Calculated properties

* baddeleyite (zirconium(IV) oxide), complex formed by Sr incorporated on the Zr sublattice and Nb incorporated on the Zr sublattice (Sr_{Zr}–Nb_{Zr}), in the q = -1 charge state: r²SCAN Bader charge of O (one atom 4.0 Å from the defect's centre) -1.32 e, Bader charge of O (one atom 4.2 Å from the defect's centre) -1.36 e, Bader charge of O (one atom 4.3 Å from the defect's centre) -1.34 e
* a Si dangling bond (backed by three Si) near the interface of Al2O3 on Si(001), 0.5 Å into the Si from interface 2, the lower (001) face of Si against Al2O3, total charge 0, reaction: Si-H → H in one of that atom's back bonds: HISS (remark: one path at one site in one model; the same calculation in HSE06 missed its lab check) forward barrier 1.84 eV, reverse barrier 0.33 eV, reaction energy (final less initial state) 1.51 eV
* β-trisilicon tetranitride, complex formed by Ti incorporated on the Si sublattice and Mg incorporated on the Si sublattice (Ti_{Si}–Mg_{Si}), charge -2, atom: N with 1 Si at 1.66 Å, 1 Ti at 1.77 Å and 1 Mg at 1.95 Å, 1.8 Å from the defect: HSE06 ΔSCF on r2SCAN geometries (remark: such values missed their lab check) core-level N 1s binding-energy shift (relative to the same site in the perfect crystal) -2.69 eV, core-level N 1s binding-energy shift (relative to the mean over N's sites in the perfect crystal) -2.59 eV
* a shorted capacitor of polar (Pca21) HfO2 (001) between Ti-ended TiN(111) electrodes, 8 cation planes thick, rock-salt TiN strained to fit the film, abrupt single-domain model, polarization counted from cubic fluorite, with 1/2 O removed and 1/2 F added for each outermost cation at its top interface, polarized away from the top interface: RPBE on r2SCAN+rVV10 geometries (remark: not checked against measurements) shift of the top interface's electron barrier from the stoichiometric interface's 0.17 eV
* aluminium nitride (AlN), complex formed by Li incorporated on the Al sublattice and C incorporated on the N sublattice (Li_{Al}–C_{N}), charge -1, atom: Al with 3 N at 1.87 to 1.93 Å and 1 C at 1.93 Å, 1.9 Å from the defect: PBEsol ΔSCF on r2SCAN geometries (remark: such values missed their lab check, which had only other elements) core-level Al 2p binding-energy shift (relative to the perfect crystal) -0.88 eV
* bare Cu(111), Si atom (bonded to 3 F, and to Cu of the surface) of intact adsorbed SiF3, coverage 1.14 per nm²: RPBE ΔSCF on r2SCAN+rVV10 geometries (remark: not checked against measurements) core-level Si 2p3/2 binding-energy shift (relative to Si bonded to 4 H in gaseous SiH4, after adding the adsorbate-free surface's work function) -0.83 eV
* hydroxylated cubic bixbyite In2O3(111) (3.4 bridging OH/nm²), Mg atom (in C5H5Mg; bonded to 5 C, and to 2 O of the surface) of the adsorbed product of the step O-H* + MgCp2 → O-Mg(C5H5)* + CpH, 0.56 nm⁻² coverage: r2SCAN on r2SCAN+rVV10 geometries (remark: the product may have lower forms) Bader charge of Mg (ground state) 1.66 e, Bader charge of Mg (with the core hole, counting its charge) 2.19 e, adsorbate's gain of Bader electrons with the core hole (which overstates the charge transfer) 0.22
* non-crystalline Ga-Zn oxide of metal composition Ga:Zn = 1:1, O atom (bonded to 2 Ga and 1 Zn; 2.73 Å from the defect) at interstitial H (charge -1; as H on metal; nearest metals Zn at 1.7 Å, Zn at 1.8 Å, Ga at 3.0 Å, Ga at 3.1 Å and Ga at 3.1 Å): r²SCAN (remark: such values missed their lab check; a learned potential made the glass; usually not the lowest form at this charge) quadrupole coupling C_Q of ¹⁷O -4.68 MHz, field-gradient asymmetry η 0.82
* the reaction Ir(MeCp)(cod)* + O* → Ir(cod)* + cyclo[C(CH3)CH(O)CHCHCH]* on Ir(100), cod: 1,5-cyclooctadiene: optB88-vdW//rev-vdW-DF2 (remark: this method puts whole depositions too far uphill) reaction energy (each species adsorbed separately) -3.25 eV
* P_Se defect in freestanding single-layer 2H-WSe2 at +2% biaxial strain: HSE (remark: such values missed their lab check) transition level above valence band (0/-1) 0.68 eV, transition level below conduction band (0/-1) 1.11 eV, transition level relative to the vacuum level (0/-1) -4.88 eV
* alpha-aluminum(III) oxide (R-3c, No. 167), complex formed by Zn incorporated on the Al sublattice and Mg incorporated on the Al sublattice (Zn_{Al}–Mg_{Al}), charge -1, spin 1/2, about C1 symmetry, nucleus: O with 3 Al at 1.83 to 1.96 Å and 1 Zn at 2.12 Å, 2.52 Å from the atom with the most spin: r2SCAN on HSE06 geometries (remark: HSE06, which gave the structure, may spread the hole too far; in a test radical the isotropic part was over 25% off the all-electron value) isotropic ¹⁷O hyperfine coupling a -12.3 MHz, axial ¹⁷O hyperfine coupling b (A∥ = a + 2b) -14.3 MHz
* zircon-type ZrSiO4, Ru incorporated on the Zr sublattice (Ru_{Zr}): HSE distance from the Ru atom to its nearest neighbour, O (charge -1) 2.19 Å, displacement of the Ru atom from the lattice site (charge -1) 0.00 Å, distance from the Ru atom to its nearest neighbour, O (charge -2) 2.24 Å, displacement of the Ru atom from the lattice site (charge -2) 0.00 Å, distance from the Ru atom to its nearest neighbour, O (charge -4) 2.09 Å, displacement of the Ru atom from the lattice site (charge -4) 0.75 Å
* ZnO (space group P63mc) with 1.39% Ti occupancy of the Zn sites (5.9×10²⁰ Ti atoms per cm³), without spin-orbit coupling, periodic arrangement of neutral dopant atoms, undoped bulk r2SCAN cell dimensions: LAK on r2SCAN geometries (remark: the same calculation in HSE06 missed its lab check) optical effective mass of the electrons 0.481 m_e, unscreened plasma energy 1.84 eV
* the reaction SiH2I2* → SiHI2* + H* on Si-terminated Mo3Si(110) precovered with 3.7 N(CH3)2 per nm², 1.35 nm² cell: rev-vdW-DF2 (remark: this method missed its lab check on clean surfaces' barriers; the layer rearranges into a higher form than its reference, and a lower one may exist; the search may have missed a lower arrangement of the layer) activation barrier from the adsorbed reactant 0.27 eV, reverse activation barrier from the separately adsorbed products 0.32 eV, energy of the transition state less that on the clean surface, both relative to the gas 0.73 eV
* substitutional W on the Ru site of the Σ9(221)[1-10] symmetric tilt grain boundary in CsCl-type RuAl, solute coverage 1.25 atoms/nm²: r²SCAN shortest W-Ru distance 2.49 Å, shortest W-Al distance 2.64 Å, Bader charge of the W solute 0.03 e, expansion normal to the boundary, relative to the clean one 0.03 Å
* In2S3/In2S3 bilayer with α-In2Se3-type layers, sixfold sides facing each other and stacking sequence AbBcA BaCcB, biaxially strained by +2%, stacking written from the bottom layer up, anion sites capitalized: LDA (remark: not checked against measurements) interlayer spacing between the facing atomic planes 2.708 Å, electrostatic potential step (vacuum above minus below) 10.2 mV, interlayer shear mode of rigid layers 17.8 cm-1, interlayer breathing mode of rigid layers 28.0 cm-1, mean electrostatic potential at the upper layer's atoms minus the lower's 10.6 mV